crystal	space group	functional	theoretical E_g^dir [eV]	calculated density [g cm⁻³]	formation energy ΔE_cp relative to the most competing phases [meV per atom]
LiAgLu2Te4	R3m	HSE06 hybrid DFT	2.47	6.83	-14